PBEsol (partly with r²SCAN force constants) + T-matrix and Boltzmann transport gives the Mo(Si) defect in silicon-I (1×10^20 uncharged defects per cm³, each with 2 unpaired electrons) (remark: the same calculation in r2SCAN missed its lab check; leaves out scattering by the defect's spin or reorientation; from a small supercell, whose images affect the defect strongly) a defect contribution to the mean phonon scattering rate at 1 THz of 0.55 ns⁻¹, a defect contribution to the mean phonon scattering rate at 1.5 THz of 5.6 ns⁻¹, a defect contribution to the mean phonon scattering rate at 2 THz of 330 ns⁻¹, a defect contribution to the mean phonon scattering rate at 3 THz of 130 ns⁻¹, a defect contribution to the mean phonon scattering rate at 4 THz of 140 ns⁻¹ and a defect contribution to the mean phonon scattering rate at 6 THz of 110 ns⁻¹.
r²SCAN+rVV10//rev-vdW-DF2 gives Ta(CH3NCH2) adsorbed on Al-terminated Al3Ta(110) (remark: the same calculation in rev-vdW-DF2 missed its lab check) a formation energy referenced to solid Ta and gas-phase CH4, NH3 and H2 of 2.99 eV.
r²SCAN predicts that an O atom (bonded to 2 In and 1 Ga; 2.80 Å from the defect) at interstitial H (charge -1; as H on metal; nearest metals Ga at 1.8 Å, In at 2.0 Å, Ga at 2.9 Å, In at 2.9 Å and In at 3.0 Å) in a-InGaZnO4 (remark: such values missed their lab check; a learned potential made the glass; usually not the lowest form at this charge) has a nuclear quadrupole coupling constant C_Q of ¹⁷O of 5.13 MHz and an electric field gradient asymmetry parameter of 0.32.
HSE06 on r²SCAN+rVV10 geometries gives Ti-site-substituted BaTiO3 in the perovskite structure (6 Zr per 8 f.u.) (a single unstressed quasi-random cell) (remark: not checked against measurements) a formation energy relative to 0.25 perovskite BaTiO3 + 0.75 perovskite BaZrO3 of 23.4 meV per formula unit.
r²SCAN gives V_N defect in the interface region of SiO2 on GaN(1-100) (0.6 Å into the GaN from interface 2, at a site bonded to 3 Ga + 1 Si, Fermi level at the VBM of GaN, against N2 molecules) (remark: one site in one model; not checked against measurements) an E_form(q = -1) of 6.47 eV.
RPBE predicts that the Co(Ta) defect in WC-type tantalum nitride (remark: not checked against measurements) has a minimum principal component of the elastic dipole tensor (positive = expansive) of -8.1 eV, a middle principal value of the elastic dipole tensor Pij (positive = expands the crystal) of -4.0 eV and a P1 (elastic dipole principal values ordered P1 ≥ P2 ≥ P3, positive for dilatation of the crystal) of -4.0 eV.
rev-vdW-DF2//r²SCAN+rVV10 predicts that the reaction MoO2Cl2 → MoO2Cl* + Cl* at a full inhibitor layer of pyridine (bound by pyridine → C5H4N* + ½ H2; 4.7 per nm²) on bare W(110) (1.48 nm² cell) (remark: not checked against measurements; other bonds change too; the inhibitors move aside, over an unknown barrier) has a reaction energy to the adsorbed products, relative to the separated reactants of -1.70 eV.
r²SCAN with a full core hole predicts that an O atom (neighbours Ga at 1.82 Å (which has 5 O), In at 2.06 Å (7 O), In at 2.10 Å (6 O)) in a-InGaO (In:Ga = 3:1) (non-defective cell, melt-quench realization 2, spectrum broadened by 1 eV, photon energies calibrated using the experimental ZnO peak) (remark: such values missed their lab check; a learned potential made the glass) has an E_onset (O K-edge, σ = 0.25 Mb) of 531.58 eV, an O K-edge XAS intensity-weighted average energy (IWAE, 528–548 eV) of 539.28 eV, an O K-edge XANES peak energy (peak 1 of 3) of 532.8 eV, an O K-edge XAS peak position (peak 2 of 3) of 539.0 eV and a hν at O K-edge XAS peak 3 of 3 of 543.0 eV.
r²SCAN with HSE06 band edges predicts that the Ru(Zr) defect in ferroelectric orthorhombic zirconia (remark: less sure for a partly filled d or f shell; the host's gap may be too narrow) has an ε(2-/-) − Ev of 3.76 eV, an Ec − ε(2-/-) of 1.74 eV, an ε(4-/2-) − Ev of 4.41 eV and an Ec − ε(4-/2-) of 1.09 eV.
transition-state theory on rev-vdW-DF2//r²SCAN+rVV10 predicts that the reaction Si2Cl6(g) + H* → SiCl3* + SiHCl3(g) (exchange with a surface group; the two bonds swap partners) at a surface Ge atom next to Si on H-covered Si(001)-2×1 (2.36 nm² cell) (remark: not checked against measurements; a lower path may exist) has a lg(r/s⁻¹) per vacant site for reaction from the gas phase at 400 °C and 1 Torr of -11.6, a lg(r/s⁻¹) per vacant site for reaction from the gas phase at 600 °C and 1 Torr of -8.6, a lg(r/s⁻¹) per vacant site for reaction from the gas phase at 800 °C and 1 Torr of -6.7, a lg(r/s⁻¹) per vacant site for reaction from the gas phase at 1000 °C and 1 Torr of -5.4, a log10 k for the surface reaction of the adsorbed reactant (k in s⁻¹, 400 °C) of -2.3 and a log10 k for the surface reaction of the adsorbed reactant (k in s⁻¹, 600 °C) of 1.2.
PBEsol on r²SCAN+rVV10 geometries predicts that the 180° domain wall on (100) in tetragonal PbTi0.833Zr0.167O3 (one random arrangement of 180 sites) (remark: not checked against measurements; the walls aren't all flat) has a domain wall formation energy per unit area of 165 mJ/m² and an average activation energy per unit wall area for moving a flat domain wall by one step of 78 mJ/m².
r²SCAN predicts that I4/mmm Pt2Si(112) under a thin melt-quenched Al2O3 layer (layer loading 51 atoms per square nanometre, mean of 2 model structures, 137 Å² cell in plane) (remark: not checked against measurements; a learned potential made the layer) has a fraction of reflected electrons with conserved in-plane wavevector of 0.45 and a fraction of electrons undergoing interband reflection of 0.36.
TASK predicts that O vacancy with 2 added H atoms near the amorphous SiO2/amorphous InGaZnO4 interface (2.2 Å into the a-InGaZnO4 from interface 1) (remark: one site in one model; one charge is only metastable; the glass itself may hold the carrier; the passivant doesn't stay bonded at the defect; includes a wider rearrangement of the stack; an unsure charge correction; the same calculation in HSE06 missed its lab check) has an ε(+4/+3) − E_VBM, a-InGaZnO4 of 3.28 eV.
r²SCAN+rVV10 gives Ge(111):H (one H per top Ge atom) after 4.8 nm⁻² of the H is displaced by I (A = 1.25 nm² per surface cell) (remark: from a provisional projection) an initial-state average ICOHP of the back bonds to Ge left unbroken, for surface Ge that gains 1 added I neighbors of -5.29 eV and an ICOHP_avg,after of retained Ge–Ge back bonds for surface Ge coordinated by 1 added I of -5.24 eV.
r²SCAN+rVV10 gives wurtzite ZnO with Mg on 16.7% of the cation sites ((0001) film at -1% biaxial strain, one quasi-random Zn40Mg8O48 cell) a density (ρ) of 5.335 g/cm³, an effective polar phonon frequency perpendicular to c of 429 1/cm and an effective polar-mode frequency along the c-axis of 410 1/cm.
r²SCAN predicts that Al substituting for Ti at the coherent interface of C54 TiSi2(001) with O-terminated α-quartz SiO2(0001) (substituting on the most open Ti site, one solute atom per 0.59 nm², matched at 1:1 surface cells, rotated by 0.1°, SiO2 strained by -2.9% and -3.4%, with a the shortest axis and c the longest) (remark: not checked against measurements; an idealized interface, with no sites tried inside the SiO2) has a bulk-to-segregation-site energy difference for the solute, substitutional in bulk TiSi2 as reference (negative = exothermic segregation) of -1.19 eV.